Calculated properties

According to r²SCAN, PbSnSeTe (C2) has an alloy formation enthalpy from the Pmm2 parent compounds Pb2SeTe and Sn2SeTe of 0.859 meV/atom.
According to rMS-RPBEl, Pb3SnSe2Te2 (Fmm2) has an alloy formation enthalpy from the Pmm2 parent compounds Pb2SeTe and Sn2SeTe of 1.547 meV/atom.